DFT results

We ran r2SCAN meta-GGA on Sn5PbSe8 in C2/m and found that its density of states within about 0.4 eV of the Fermi energy is 0.444 states/eV per atom.

We ran DFT (PBEsol) on Ti2RhNi8 in C2/m (with the lattice vectors of V2RhNi8) and found that its density of states within about 0.4 eV of the Fermi energy is 1.114 states/eV per atom.

When TiSn2 in Fddd (with the lattice vectors of MoSn2) is calculated with DFT (PBEsol), the density of states within about 0.4 eV of the Fermi energy is 0.740 states/eV per atom, the Hill-averaged shear modulus GH is 44.19 GPa, the VRH Young's modulus is 116.7 GPa, the ν (Hill average) is 0.320, the polycrystalline longitudinal sound velocity is 4.644 km/s and the polycrystalline transverse sound velocity is 2.389 km/s.

We ran HSE06 hybrid DFT on SrMoO3 in Imma (+1.6% biaxial strain in the (001) plane) and found that its density of states within about 0.4 eV of the Fermi energy is 0.313 states/eV per atom, its energy relative to the unstrained structure is 5.929 meV/atom and its avg. in-plane stress (+ = tension) is 4.803 GPa.

We ran r2SCAN meta-GGA on VFe5S8 in Pm (at 10 GPa) and found that its density of states within about 0.4 eV of the Fermi energy is 0.548 states/eV per atom.

We ran v2-sregTM on VSeS in Pm (spins alternating (010) planes) and found that its density of states within about 0.4 eV of the Fermi energy is 0.626 states/eV per atom and its maximum spin magnetic moment on a single atom is 0.362 Bohr magnetons.

When Ag9Al5Si in R3 is calculated with BEEF-vdW, the density of states within about 0.4 eV of the Fermi energy is 0.228 states/eV per atom.

When AlBNSb in P3m1 is calculated with HSE06 hybrid DFT, the density of states within about 0.4 eV of the Fermi energy is 0.206 states/eV per atom.

When SnPTe3 in P-1 is calculated with BEEF-vdW, the density of states within about 0.4 eV of the Fermi energy is 0.390 states/eV per atom.

We ran r2SCAN meta-GGA on ZrPtGe in Pnma ((001) biaxial strain, ε = -0.5%) and found that its density of states within about 0.4 eV of the Fermi energy is 0.241 states/eV per atom, its energy relative to the unstrained structure is 0.928 meV/atom and its avg. in-plane stress (+ = tension) is -1.586 GPa.

When HfTiPd4 in Cmmm is calculated with r2SCAN meta-GGA, the density of states within about 0.4 eV of the Fermi energy is 0.563 states/eV per atom.

We ran DFT (PBEsol) on ReNiSn in P-43m (at 5 GPa) and found that its density of states within about 0.4 eV of the Fermi energy is 0.978 states/eV per atom, its spin polarization near the Fermi level is 0.51 % and its maximum spin magnetic moment on a single atom is 0.107 Bohr magnetons.